When hexagonal BaMgBO₃F in #174 is calculated with r2SCAN meta-GGA, the static relative permittivity is 8.4.

When orthorhombic Zr₃Al in #59 (on the lattice of Zr3Sn) is calculated with HSE06 hybrid DFT, the electronic DOS in a window of about ±0.2 eV centered on the Fermi energy is 0.581 states/eV per atom.

When MgTeO4 in I-4 is calculated with HSE06+BSE, the exciton binding energy (lowest direct state) is 2.938 eV and the optical gap (lowest bright exciton) is 3.000 eV.

When tetragonal Na₂CdPbO₄ in #121 is calculated with MACE-MPA-0 (machine-learned potential), the formation enthalpy is -1.31 eV atom⁻¹.

When tetragonal Al₄GeAs₂Se in #121 is calculated with MACE-MPA-0+D3(BJ) (machine-learned potential), the elastic modulus C44 is 39.80 GPa, the largest normal-mode wavenumber at the simulation cell's Brillouin-zone center is 367.1 cm-1, the isotropic Poisson ratio (VRH) is 0.330, the longitudinal sound velocity v_l (polycrystalline) is 5.767 km/s, the shear sound speed (polycrystalline) is 2.907 km/s and the Debye temperature from elastic constants is 341.2 K.

When orthorhombic Fr₂CuAgTiTe₄ in #21 is calculated with r2SCAN meta-GGA, the static relative permittivity is 9.3.

We ran MACE-MPA-0 (machine-learned potential) on tetragonal ScZrCuZn in #99 and found that its G_H is 40.44 GPa, its modulus of elasticity (Hill average) is 104.6 GPa, its elastic modulus C11 is 115.9 GPa, its elastic modulus C12 is 62.34 GPa, its elastic modulus C13 is 71.46 GPa and its elastic modulus C33 is 118.4 GPa.

Experiment gives PtS (P42/mmc) at ambient pressure an optical gap of 0.8 eV (298 K). We ran HSE06 hybrid DFT on tetragonal PtS (at 9 GPa) and found that its theoretical lowest direct band-gap energy E_dir is 1.897 eV.